{"compound": "V₃Ta₂Si", "space_group": "P6₃/mmc, hexagonal", "system": "(10-10) surface, 4.2 Å thin film", "method": "DFT-PBEsol", "E_vac − EF [eV]": 4.4}
{"compound": "arsenopyrite (FeAsS)", "system": "(001) surface, 5.3 Å thin film", "method": "DFT-PBEsol", "remark": "doubtful", "ionization energy [eV]": 4.9}
{"compound": "cotunnite-type CaH₂", "system": "(010) surface, 3.5 Å thin film", "method": "DFT-PBEsol", "specific surface energy [J/m²]": 0.7}
{"compound": "Mo₂W", "space_group": "I4/mmm, tetragonal", "system": "(001) surface, 18.8 Å thin film", "method": "DFT-PBE", "remark": "doubtful: it includes the strain energy of another functional's geometry", "specific surface energy [J/m²]": 3.2}
{"compound": "2H-AlN", "system": "C substitutional on N, 1 of 18 replaced", "method": "PW91", "remark": "doubtful", "total magnetic moment per cell [Bohr magnetons]": 1}
{"compound": "Hf3SSe5", "space_group": "R3", "system": "sheet, 1 layer", "method": "rev-vdW-DF2", "hole conductivity effective mass (directional harmonic mean) [m0]": 0.189}
{"compound": "ordered Hf₀.₅Ti₀.₅Si₂", "space_group": "F222, orthorhombic", "system": "neutral vacancy on the Hf sublattice, 36-atom host supercell, chemical potentials taken from the elemental phases", "method": "DFT (r2SCAN)", "remark": "doubtful: it includes the strain energy of another functional's geometry", "E_form [eV]": 3.9}
{"compound": "WRbKCl₆", "space_group": "F-43m, cubic", "system": "vanadium substitutional on W, 1 of 4 replaced", "method": "DFT-PBEsol", "a [Å]": 9.796, "mean dopant–neighbour distance over the 6 closest atoms [Å]": 2.357, "atomic volume change ΔΩ/Ω0 [%]": 0.996}